1. CH3NC(CH3)(O)NCH3 on the (10-11) surface of ruthenium: optB88-vdW//rev-vdW-DF2 (remark: the same calculation in rev-vdW-DF2 missed its lab check) formation energy (against CH4(g), NH3(g), H2O(g) and H2(g)) 2.41 eV
2. cyclic C(CH2CH3)(O)CHCHCHCH adsorbed on the Mo(110) surface: RPBE//rev-vdW-DF2 (remark: the same calculation in rev-vdW-DF2 missed its lab check) formation energy (against CH4(g), H2O(g) and H2(g)) 7.09 eV
3. oxygen interstitial in a-InGaZnO4, at a site where it rests at charge 0 as a peroxide ion, with O bonded to Ga at 1.96 Å, Zn at 2.07 Å, In at 2.38 Å, and O bonded to Ga at 2.05 Å, Ga at 2.12 Å, In at 2.38 Å, Fermi level at the conduction band minimum, against ½O2: DD-PBE0 (remark: a learned potential made the glass; not checked against measurements, and a related check on crystals missed; one site in one model) formation energy (charge 0) 0.78 eV
4. CH3CHCHC adsorbed on Rh(211): r²SCAN+rVV10//rev-vdW-DF2 (remark: the same calculation in rev-vdW-DF2 missed its lab check; the slab's lower magnetic state isn't used) formation energy (against CH4(g) and H2(g)) 2.76 eV